the gas-phase dissociation YO(OH)⁻ → YO + OH⁻ by ωB97M-V//ωB97X-D3(BJ) (remark: not checked against measurements) => dissociation energy (T = 0 K) 3.88 eV
gas-phase dissociation Ta(NtBu)F3⁺ → Ta(NtBu)F2⁺ + F by ωB97M-V//ωB97X-D3(BJ) (remark: not checked against measurements) => dissociation energy (T = 0 K) 5.22 eV
the gas-phase dissociation GaMe2(acac)⁻ → GaMe(acac) + CH3⁻, acac: acetylacetonato by ωB97M-V//ωB97X-D3(BJ) (remark: not checked against measurements) => dissociation energy (T = 0 K) 3.67 eV
the gas-phase dissociation HfCl2Br2⁻ → HfClBr2⁻ + Cl by ωB97M-V//ωB97X-D3(BJ) (remark: not checked against measurements) => dissociation energy (T = 0 K) 5.13 eV